## orthorhombic Nd₂NiB₁₀ (space group Pbam)
r2SCAN meta-GGA results
volume-specific absorption cross-section σ_abs/V of a small sphere in H₂O (400–700 nm): 16 μm²/μm³
volume-specific absorption cross-section σ_abs/V of a small sphere in H₂O (700–1350 nm): 8.4 μm²/μm³

## BaMg4Ga2 (space group Cmmm)
r2SCAN meta-GGA results
formation energy per atom: -0.27 eV atom⁻¹

## hexagonal AuIrS₂ (space group P6₃/mmc)
r2SCAN+SOC results
valence-band spin splitting: 0.00 meV
k-linear spin-splitting coefficient of the valence band: 0.00 eV Å
spin splitting ΔCB: 0.00 meV
SOC-induced spin-splitting parameter α (conduction band): 0.00 eV Å

## cubic TiCo₃H (space group Pm3̄m)
r2SCAN meta-GGA results
D(EF): 0.48 per eV per atom